Calculated properties

Ir4Mn3Al (space group Im-3m), Ge substituting for Mn, 1 in 12
functional: PBEsol
substitutional energy: -0.47 eV

ordered GaP0.2As0.8 (space group Cm, monoclinic), Hg substituting for Ga (site 3 of 5), substitution level 1/15
functional: PET-OMat-S (machine-learned potential)
substitutional energy: 1.35 eV

Mg2PCl (space group R3m), Se substituting for Cl, under +1.2% of biaxial strain in the (0001) plane (on the ordered crystal's own axes), 1 in 7
functional: PET-OMat-S (machine-learned potential)
substitutional energy: 0.75 eV

AlGa2In2Sb5 (space group C2, monoclinic), Pb substituting for Ga (site 2 of 2), substitution level 1/6
functional: PBEsol
substitutional energy: 0.98 eV

CdLi6Tl5 (space group P3m1, trigonal), Zn substituting for Tl (site 5 of 5), substitution level 1/15
functional: PBEsol
substitutional energy: 0.38 eV

Al4AsPSb2 (space group P-42m, tetragonal), Mg substituting for Al, substitution level 1/16
functional: PET-OMAD-S+D3(BJ) (machine-learned potential)
substitutional energy: 0.21 eV

C15 Mo2Zr (space group Fd-3m, cubic), Hf substituting for Zr, substitution level 1/8
functional: PET-MAD-S 1.6 (machine-learned potential)
substitutional energy: -0.05 eV

CsBr (space group I4/mmm), Te substituting for Br, under -1.5% of biaxial strain in the (001) plane, 1 in 16
functional: PW91
remark: doubtful: it includes the strain energy of another functional's geometry
substitutional energy: 3.21 eV

C6Ge5Si (space group P31m, trigonal), B substituting for C (site 2 of 3), substitution level 1/18
functional: AM05
remark: doubtful: it includes the strain energy of another functional's geometry
substitutional energy: 0.90 eV

Co3IrSi4 (space group R3, rhombohedral), Au substituting for Ir, substitution level 1/4
functional: AM05
remark: doubtful: it includes the strain energy of another functional's geometry
substitutional energy: 2.61 eV

3R-tantalum carbosulfide, Bi substituting for S, substitution level 1/14
functional: PBE+D3(BJ)
substitutional energy: 2.09 eV

Ta3Fe (space group Fm-3m), V substituting for Ta (next to 4 Fe and 4 Ta), 1 in 24
functional: PBEsol
substitutional energy: 0.20 eV

C3NbTa2 (space group P-3m1, trigonal), Ti substituting for Nb, substitution level 1/4
functional: r²SCAN
substitutional energy: -0.97 eV

C2HfN3Zr4 (space group Cm, monoclinic), F substituting for C (site 1 of 2), substitution level 1/6
functional: PBEsol
substitutional energy: -2.80 eV

Ge7Si5Sn2 (space group Cm, monoclinic), Al substituting for Si (site 3 of 5), substitution level 1/15
functional: vdW-DF-cx
remark: doubtful: it includes the strain energy of another functional's geometry
substitutional energy: -0.30 eV

Co3GaSnS2 (space group R-3m), Pb substituting for Ga, 1 in 4
functional: PBE
remark: doubtful: it includes the strain energy of another functional's geometry
substitutional energy: 0.82 eV